* MgO(100) (clean surface), surface Mg atom (bonded to 5 O, and to O of the adsorbate; 0.1 Å above the adsorbate-free surface's top heavy atom; one of 2 alike) beside reacted hexafluoroacetylacetone (enol) (split into C5HF6O2 (on Mg) and H (on O)), surface coverage 0.71 nm⁻²: r²SCAN ΔSCF on r²SCAN+rVV10 geometries (remark: its lab check passed, but had no case like this; other products may be lower) core-level Mg 2p3/2 binding-energy shift (relative to the substrate's own line) 0.87 eV, initial-state part of the Mg 2p3/2 shift (relative to the substrate's own line) 0.66 eV, final-state (screening) part of the Mg 2p3/2 shift (relative to the substrate's own line) 0.21 eV